{"formula": "In2Al2P2BiSb", "sg": "Pc", "case": "2 + 2 superlattice", "xc": "r2SCAN", "remark": "doubtful: it includes the strain energy of another functional's geometry", "formation energy [eV per atom]": -0.17}
{"formula": "γ-MoNi₃", "xc": "PBEsol", "remark": "doubtful: it includes the strain energy of another functional's geometry", "formation energy [eV per atom]": -0.10}
{"formula": "Ti₆BSi₂", "sg": "P-62m", "xc": "PBE", "formation energy [eV per atom]": -0.66}
{"formula": "La4Sb2F4BrCl", "sg": "Pmm2", "case": "1 + 1 superlattice", "xc": "LDA", "remark": "doubtful: it includes the strain energy of another functional's geometry", "formation energy [eV per atom]": -2.80}
{"formula": "BiSbSeTe₂", "case": "two-dimensional structure", "xc": "LDA", "remark": "doubtful: it includes the strain energy of another functional's geometry", "formation energy [eV per atom]": -0.19}
{"formula": "TiMoSe₄", "sg": "P-6m2", "xc": "r2SCAN+D3(BJ)", "formation energy [eV per atom]": -0.94}
{"formula": "ordered LiTa₀.₅Nb₀.₅NCl", "sg": "P-6m2", "case": "superlattice with a 3 + 3 repeat", "xc": "PBEsol", "formation energy [eV per atom]": -0.96}
{"formula": "CoNi₃Si₈", "sg": "C2/m", "xc": "MACE-MPA-0 (machine-learned potential)", "formation energy [eV per atom]": -0.41}